r²SCAN predicts that tetragonal YPd3Au4(100) surface (I4/mmm) (film thickness 6.1 Å) has a mean distance to the nearest neighbour of 2.818 Å, a distance between the film's outermost nuclei of 4.517 Å and a shortest distance between two atoms of 2.754 Å.

GGA-PBEsol predicts that a (100) slab of HfO2 (~7 Å thick, outermost O replaced by Se) has a mean distance to the nearest neighbour of 2.168 Å, a height between the outermost atoms of 7.761 Å and a distance from a replaced site to the nearest atom of the rest of the film of 2.651 Å.

GGA-PBEsol predicts that rhombohedral PdNiCu2(10-10) surface (R-3m) (film thickness 6.7 Å) has a mean distance to the nearest neighbour of 2.443 Å, a distance between the film's outermost nuclei of 5.806 Å and a shortest distance between two atoms of 2.351 Å.

r²SCAN predicts that orthorhombic Pd8CuSi2(001) surface (Immm) (film thickness 5.7 Å) has a mean distance to the nearest neighbour of 2.500 Å, a distance between the film's outermost nuclei of 3.810 Å and a shortest distance between two atoms of 2.393 Å.

r²SCAN gives monoclinic Ba2Pt2In(010) surface (C2/c) (film thickness 12.4 Å) a mean distance to the nearest neighbour of 2.878 Å, a distance between the film's outermost nuclei of 11.34 Å and a shortest distance between two atoms of 2.628 Å.

r²SCAN gives the (010) surface of NbWAl6 (C2/m) (7.7 Å film) a mean distance to the nearest neighbour of 2.642 Å, a distance between the film's outermost nuclei of 5.787 Å and a shortest distance between two atoms of 2.547 Å.

GGA-PBEsol gives a (11-20) film of InAu2SbBi2 (about 9 Å thick (on the ordered crystal's own axes), with Sn for the outermost In) a mean distance to the nearest neighbour of 2.814 Å, a height between the outermost atoms of 7.327 Å and a distance from a replaced site to the nearest atom of the rest of the film of 2.750 Å.

r²SCAN gives rhombohedral Sn4SbP2(11-20) surface (R-3m) (film thickness 10.2 Å) a mean distance to the nearest neighbour of 2.698 Å, a distance between the film's outermost nuclei of 9.344 Å and a shortest distance between two atoms of 2.572 Å.

r²SCAN predicts that orthorhombic RuCo4Ni(110) surface (Amm2) (film thickness 5.3 Å) has a mean distance to the nearest neighbour of 2.369 Å, a distance between the film's outermost nuclei of 4.396 Å and a shortest distance between two atoms of 2.296 Å.

r²SCAN gives the (100) surface of La4Cu2O (I4/mmm) (9.8 Å film) a mean distance to the nearest neighbour of 2.639 Å, a distance between the film's outermost nuclei of 8.806 Å and a shortest distance between two atoms of 2.431 Å.

rev-vdW-DF2 gives a free-standing 2D crystal of orthorhombic Sb2Se3 (Pnma) (layer count 2) a mean distance to the nearest neighbour of 2.686 Å, a height between the outermost atoms of 11.35 Å and a mean spacing of the layers of 6.056 Å.

GGA-PBEsol predicts that monoclinic AgAuTe(001) surface (C2/m) (film thickness 11.1 Å) has a mean distance to the nearest neighbour of 2.671 Å, a distance between the film's outermost nuclei of 9.572 Å and a shortest distance between two atoms of 2.634 Å.

HSE predicts that trigonal PbAl2ZrO6(10-10) surface (P-3m1) (film thickness 6.0 Å) has a mean distance to the nearest neighbour of 1.881 Å, a distance between the film's outermost nuclei of 5.131 Å and a shortest distance between two atoms of 1.684 Å.

GGA-PBEsol gives tetragonal Fe2MnGeN(100) surface (I4/mcm) (film thickness 5.1 Å) (remark: not the ground state) a mean distance to the nearest neighbour of 1.895 Å, a distance between the film's outermost nuclei of 4.109 Å and a shortest distance between two atoms of 1.754 Å.

r²SCAN predicts that trigonal Nb2C(11-20) surface (P-3m1) (film thickness 6.2 Å) has a mean distance to the nearest neighbour of 2.107 Å, a distance between the film's outermost nuclei of 4.554 Å and a shortest distance between two atoms of 2.072 Å.

HSE06+D3 predicts that a free-standing 2D crystal of monoclinic Hf2SnSSe5 (Cm) (layer count 2) has a mean distance to the nearest neighbour of 2.613 Å, a height between the outermost atoms of 9.574 Å and a mean spacing of the layers of 6.413 Å.

r²SCAN gives the (100) surface of BaZnAl3 (I-4m2) (6.7 Å film) a mean distance to the nearest neighbour of 2.818 Å, a distance between the film's outermost nuclei of 4.849 Å and a shortest distance between two atoms of 2.622 Å.

HSE06+D3 gives a free-standing 2D crystal of monoclinic Mo2SSe2Te (Cm) (layer count 2) a mean distance to the nearest neighbour of 2.476 Å, a height between the outermost atoms of 10.34 Å and a mean spacing of the layers of 6.949 Å.

GGA-PBEsol gives the (110) surface of CoNi2Cu (P4/mmm) (5.2 Å film) a mean distance to the nearest neighbour of 2.414 Å, a distance between the film's outermost nuclei of 3.537 Å and a shortest distance between two atoms of 2.387 Å.

r²SCAN gives the (100) surface of Nb2WTiO8 (Cmmm) (6.8 Å film) a mean distance to the nearest neighbour of 1.919 Å, a distance between the film's outermost nuclei of 6.307 Å and a shortest distance between two atoms of 1.826 Å.

r²SCAN predicts that tetragonal Si2C(110) surface (I41/amd) (film thickness 5.7 Å) has a mean distance to the nearest neighbour of 1.830 Å, a distance between the film's outermost nuclei of 4.239 Å and a shortest distance between two atoms of 1.727 Å.

r²SCAN gives hexagonal TiPo(10-10) surface (P63/mmc) (film thickness 6.4 Å) a mean distance to the nearest neighbour of 2.892 Å, a distance between the film's outermost nuclei of 5.276 Å and a shortest distance between two atoms of 2.888 Å.

r2SCAN+D3(BJ) gives a free-standing 2D crystal of rhombohedral NbSn2S6 (R-3) (1 monolayer) a mean distance to the nearest neighbour of 2.508 Å, a height between the outermost atoms of 2.859 Å and a lattice constant a of 6.340 Å.

r²SCAN predicts that the (11-20) surface of Y2C (P-3m1) (5.3 Å film) has a mean distance to the nearest neighbour of 2.315 Å, a distance between the film's outermost nuclei of 3.490 Å and a shortest distance between two atoms of 2.272 Å.